Computed values

Formula; Symmetry; Case; Functional; Remark; Result
intermetallic Nb2RuAl3; P63/mmc; (21-30)-oriented surface; r2SCAN meta-GGA; -; surface energy 2.08 J/m²
ZnZr6N4; Cmcm; -; r2SCAN, harmonic; -; "top of the phonon spectrum by r2SCAN 530 cm⁻¹; lowest phonon among the waves that double the cell (negative if imaginary) by r2SCAN 35 cm⁻¹; ratio of the lowest phonon gap's upper edge to its lower (1 if there is no gap) by r2SCAN 1.53; harmonic heat capacity per volume at 298 K by r2SCAN 2.425 MJ/(m³·K)"
defect chalcopyrite CdAl2Te4; I-4; carriers: electrons; HSE06 hybrid DFT; -; "electron mass in HSE06, in the lightest direction 0.18 mₑ; electron mass in HSE06, in the heaviest direction 0.49 mₑ; assured density-of-states mass of the electrons in HSE06 0.24 mₑ; complexity factor of the electrons in HSE06 1.1; assured complexity factor of the electrons in HSE06 1.1; least vertical distance from the electrons' band to the next, near its edge, in HSE06 0.35 eV"
lithium iron aluminum oxide (Li3FeAl2O6); C2/m; -; HSE06 hybrid DFT; -; formation energy -2.51 eV per atom
tantalum selenide (TaSe); R-3m; -; r2SCAN+D4; -; formation energy -0.69 eV per atom
Sr2Zn3As2O2; I4/mmm; (105) surface; r2SCAN meta-GGA; may be polar; surface energy 0.88 J/m²
NbCuO3F; P-1; -; r2SCAN+U; -; "shear modulus 45 GPa; Young's modulus 117 GPa"
CaSn4Te5; I4/mmm; -; r2SCAN+rVV10; -; magnetic moment 0.00 μB per atom
intermetallic CaSn3; Pm-3m; -; r2SCAN meta-GGA; -; bulk modulus 50 GPa
zircon VLuO4; -; -; perturbation theory (r2SCAN); -; electronic permittivity, as AMSET was given it 4.1
vanadium aluminum boride (V2AlB6); P6/mmm; -; r2SCAN, from the optical spectrum; -; plasma energy of the free electrons 3.48 eV
ordered Ba0.75Sr0.25O; Pm-3m; -; r2SCAN meta-GGA; -; bulk modulus 79 GPa
hafnium zinc nitride (Hf2ZnN); P63/mmc; -; r2SCAN meta-GGA; -; formation energy -1.06 eV per atom
ordered MgSe0.2S0.8; I4/mmm; -; DD-r2SCANH with spin-orbit coupling; -; computed band gap 4.29 eV
calcium mercury oxide (CaHgO2); R-3m; temperature: 300, bands: hse06, carriers: electrons, doping: 19; strained cells' levels (r2SCAN, without spin-orbit coupling); -; electrons' deformation potential 2.6 eV
ordered In0.5Al0.5Sb; I-42d; temperature: 900, bands: hse06, carriers: holes, doping: 19; strained cells' levels (r2SCAN, without spin-orbit coupling); -; holes' deformation potential 1.6 eV